Within r²SCAN+rVV10, SiF4 on pristine rutile-type TiO2(110) (coverage 0.87 per nm², reacted: split into SiF3 (on O and Ti) and F (on Ti), 1 Si-F bond opened) (remark: not checked against measurements; depends on the slab's thickness; other products may be lower) is found to have a reactive adsorption energy from the gas (negative if exothermic) of -1.63 eV.

A substitutional Nb impurity at the Ta site (Nb_Ta) in anosovite-type tantalum(V) nitride (8f position, 6-fold N coordination at mean distance 2.09 Å, μi set to the elemental phases) was studied in rev-vdW-DF2 with HSE06 band edges (remark: a lower state may be missing; not checked against measurements), where its ΔHf (EF = E_VBM + Eg/2) equals 0.48 eV and its ground-state defect charge for EF − EV = Eg/2 equals 0.00 e.

Within rev-vdW-DF2//r²SCAN+rVV10, the removal of one surface atom as Ni(g) on bare Ni(111) following sulfur adsorption, 9.6 × 10¹⁴ cm⁻² S added (surface area of 0.62 nm² per cell) (remark: not checked against measurements; a rebuilt layer, which a real surface needn't reach; an upper bound; its electronic state is in doubt) is found to have an energy of removal at the most favourable site found, using surface ligands where any are needed of 5.04 eV.

Within RPBE//r²SCAN+rVV10, the etch step (*Si)2(*SiH)SiH + HCl(g) → (*Si)2(*SiH)SiCl + H2(g) (HCl replacing H) on H-terminated Si(100)-(2×1), one H per dimer atom (surface area of 1.18 nm² per cell) (remark: not checked against measurements) is found to have a pre-reaction adsorption energy, negative for a bound state of 0.14 eV, a reaction energy from the separated reactants to the separated products of -0.66 eV, a ΔE_rxn (separated reactants → adsorbed products, before desorption) of -0.63 eV and a desorption energy of the gaseous reaction product of -0.03 eV.

An H that isn't a hydroxyl's at an O vacancy holding two H (charge +1; with a neutral H atom or a hole on O) in amorphous indium zinc oxide with an atomic In:Zn ratio of 1:3 was studied in HSE06 on r²SCAN geometries (remark: a learned potential made the glass; such forms are almost never the stable ones; some sites aren't minima in HSE06; some sites ionize in HSE06), where its average isotropic ¹H hyperfine coupling constant over 8 sites equals 383 MHz, its lowest ¹H Fermi contact hyperfine coupling among 8 sites equals 12 MHz, its maximum isotropic ¹H hyperfine coupling constant over 8 sites equals 777 MHz and its ¹H isotropic HFCC std. dev. (1σ, 8 sites) equals 301 MHz.

Within CCSD(T)//PBE0-D3(BJ), the gas-phase reaction TiCl3(NHMe) → TiHCl3 + HN=CH2 (remark: not checked against measurements; the saddle lies below the separated products) is found to have a one-step enthalpy of the transition state relative to the reactants at 298 K of 207.4 kJ/mol.

Within transition-state theory on optB88-vdW//r²SCAN+rVV10, the reaction [C2H3O2]* + HfCp2Me2 → Me* + [C2H3O2]Hf(C5H5)2Me (HfCp2Me2 = bis(cyclopentadienyl)dimethylhafnium) at a full inhibitor layer of acetic acid (bound by AcOH + NH2* → C2H3O2* + NH3; 4.3 per nm²) on a-Si3N4 with an areal density of 4.3 per nm² for NH2 and 4.3 per nm² for NH (1.16 nm² slab cell, gas phase at 10 Pa) (remark: not checked against measurements; from a constrained structure, not a true saddle; its edge-sharing tetrahedra may be unusually reactive; one patch of a glass that a learned potential made; other bonds change too; the slab has a lower form; the true top may be higher; with estimated vibrations) is found to have a lg(r_net / s⁻¹) per site, competing pathways excluded, T = 150 °C of -20.9, a lg(r_net / s⁻¹) per site, competing pathways excluded, T = 250 °C of -17.5 and a lg(r_net / s⁻¹) per site, competing pathways excluded, T = 350 °C of -15.2.

Within HSE06, Cu on Hf's site in monoclinic HfO2 (space group P21/c) (net spin 1 μB at charge -2 and 0 μB at charge -3) (remark: such values missed their lab check) is found to have a ΔE_rel at q = -2, initial geometry q = -3 of 1.10 eV, a Huang–Rhys factor in charge state -2, starting from the geometry of charge state -3 of 25, an effective vibrational energy ħΩ of the charge -2 state along the -2/-3 configuration coordinate of 38 meV, a ΔE_rel at q = -3, initial geometry q = -2 of 1.11 eV, a Huang–Rhys factor in charge state -3, starting from the geometry of charge state -2 of 28 and an effective vibrational energy ħΩ of the charge -3 state along the -2/-3 configuration coordinate of 34 meV.

Within ωB97M-V//ωB97X-D3(BJ), the pre-reactive complex of the abstraction AlH(CH3)2 + H → Al(CH3)2 + H2 in the gas phase (calculated as a doublet) (remark: not checked against measurements) is found to have an enthalpy minus the summed enthalpies of the isolated reactants, all at 298 K of -39.3 kJ/mol.

zinc blende GaN with Sb on 8.33% of the cation sites (stress-free, one quasi-random Ga44Sb4N48 cell) was studied in HSE06 on r²SCAN+rVV10 geometries (remark: not checked against measurements), where its energy relative to the wurtzite phase equals 26.3 meV per formula unit.

Within optB88-vdW//r²SCAN+rVV10, the reaction [C2H3O2]* + Ru(EtCp)2 → EtCp* + [C2H3O2]Ru(EtCp)* (Ru(EtCp)2 = bis(ethylcyclopentadienyl)ruthenium) at a full inhibitor layer of acetic acid (bound by AcOH → C2H3O2* + ½ H2; 7.6 per nm²), less one molecule per cell, on Ru (0001), bare (A = 1.57 nm² per cell) (remark: not checked against measurements; from a constrained structure, not a true saddle) is found to have an ETS − E(separated reactants) of 4.00 eV and a surface reaction barrier starting from the adsorbed state of 4.81 eV.

tetragonal (P4mm) PbTiO3(001) sandwiched between short-circuited Pt(001) electrodes (17 cation planes thick, ending in TiO2, fcc Pt strained to fit the film, abrupt single-domain model, with Sn in place of all the outermost cations at its top interface, polarized away from the top interface) was studied in RPBE on r²SCAN+rVV10 geometries (remark: not checked against measurements), where its ΔΦBn (top interface, vs. stoichiometric interface) equals -0.01 eV.

The coherent twin boundary on (111) in Pd (space group Fm-3m) (under 3% tensile strain along the plane's normal, counting the work against that constant stress) was studied in r2SCAN (remark: rough), where its dilatation normal to the fault plane equals 0.02 Å.

Within ωB97M-V//ωB97X-D3(BJ), the gas-phase dissociative electron attachment e⁻ + YH(OMe)2 → YH(OMe)⁻ + OCH3 (remark: not checked against measurements) is found to have a thermochemical threshold Eth(0 K) of 4.18 eV.

Within r2SCAN, the recoil ejection of O from the surface of bare MgO(100) (kick along the outward normal to the O atom, which has 5 O-Mg bonds to the surface and is outermost, 1.41 nm² cell at 0 K) (remark: not checked against measurements) is found to have a neutral O removal energy at frozen geometry of 9.51 eV.

Within HSE06, O vacancy with added H near the amorphous Al2O3/amorphous SiO2 interface (depth in a-Al2O3 = 0.6 Å, relative to interface 1) (remark: one site in one model; one charge is only metastable; the passivant doesn't stay bonded at the defect; includes a wider rearrangement of the stack; its depth differs with its charge; this method missed its lab check) is found to have a defect level (+2/+1) above EV of a-Al2O3 of -1.23 eV.

rutile tantalum dioxide (at the r2SCAN equilibrium geometry) was studied in HSE06 (remark: the lattice has imaginary phonons at 295 K in one or more functionals), where its average carrier speed at the Fermi level equals 7.77 ×10⁵ m/s.

RuCl adsorbed on Al-terminated RuAl(100) was studied in RPBE//rev-vdW-DF2 (remark: the same calculation in rev-vdW-DF2 missed its lab check), where its E_form (ref. Ru(s), HCl(g), H2(g)) equals -0.66 eV.

AlH2 adsorbed on Al-terminated γ-TiAl(110) was studied in optB88-vdW//rev-vdW-DF2 (remark: the same calculation in rev-vdW-DF2 missed its lab check; some starts fell apart, so it may be short-lived), where its reaction energy for formation from Al(s) and H2(g) equals -0.57 eV.

A C atom (in C7H9O2Si; bonded to H and 2 C; one of 5 alike) of the adsorbed product of the step O-SiPh(OMe)2* + H2O → O-SiPh(OH)(OMe)* + MeOH (earlier: SiPh(OMe)3 binds at O-H and loses OMe as MeOH) on (101)-oriented α-cristobalite SiO2 with a single-silanol surface concentration of 4.9 × 10¹⁴ cm⁻² (surface concentration Γ = 0.61 nm⁻²) was studied in HSE06 ΔSCF on r²SCAN+rVV10 geometries (remark: its lab check passed, but had no case like this; the product may have lower forms), where its C 1s BE (vs. E_vac of the adsorbate-free surface, one-point calibration to experiment) equals 290.28 eV.

Within r2SCAN, an N dangling bond (backed by two Ga and one Al) near the interface of Si3N4 on the polar faces of Al0.25Ga0.75N (1.0 Å into the Al0.25Ga0.75N from interface 2, the N face, (000-1), of Al0.25Ga0.75N against Si3N4, total charge 0, reaction: N• + H2 → N-H + H) (remark: one path at one site in one model; the bonds that change differ from those named; the released atom ends up bonded, not free; an end point may not be fully relaxed; the path dips below its end; not checked against measurements) is found to have an EFS − E(DB⁰) − E(H2, gas) of 0.23 eV.

Within optB88-vdW//rev-vdW-DF2, the H adatom on Cp-covered Rh(111) (1.3 Cp nm⁻²) (in-plane cell area 1.57 nm²) (remark: the same calculation in rev-vdW-DF2 missed its lab check on clean surfaces) is found to have an E_form (ref. H2(g)) of -0.46 eV.

Within transition-state theory on rev-vdW-DF2//r²SCAN+rVV10, the reaction O-H* + MoO2Cl2 → O-MoO2Cl* + HCl at a full inhibitor layer of 1-octanethiol (bound by OctSH + OH* → C8H17S* + H2O; 4.5 per nm²) on amorphous Al2O3 with 7.2 OH per nm² (1.11 nm² cell, gas at 10 Pa) (remark: not checked against measurements; an unconfirmed saddle; one patch of a glass that a learned potential made; the separated products may be too high; the slab has a lower form; with estimated vibrations) is found to have a lg(r_net / s⁻¹) per site, competing pathways excluded, T = 250 °C of -15.3, a lg(r_net / s⁻¹) per site, competing pathways excluded, T = 400 °C of -11.9 and a lg(r_net / s⁻¹) per site, competing pathways excluded, T = 550 °C of -9.8.

The reaction ZnEt2 → ZnEt* + Et* (ZnEt2 = diethylzinc) on bare TiN(100) (1.16 nm² cell) was studied in optB88-vdW//r²SCAN+rVV10 (remark: r2SCAN+rVV10 missed its lab check on barriers), where its surface reaction barrier starting from the adsorbed state equals 1.20 eV and its ETS − E(separated reactants) equals 0.16 eV.